Calculated properties

CsKZn2Bi2 (space group P-3m1) | PBEsol+D3 | volume: 34.7 Å^3/atom